crystal; space group; case; functional; surface energy [J/m2]
silver rhodium fluoride (Ag2RhF5); #63; (010) surface plane, 2 F termination above 2 Ag; DFT-r2SCAN; 0.37
Y-Mg-Rh compound YMg5Rh6; #65; (100) surface plane, YMg5Rh6 termination above YMg5Rh6; DFT-r2SCAN; 1.61
SnP2O3Cl8(010) surface; #2; Cl termination above Cl, Cl and Cl; r²SCAN+rVV10; 0.10
weberite-type Pr3NbO7(001) surface; -; half a layer of PrNb termination above 2 O; DFT-r2SCAN; 1.20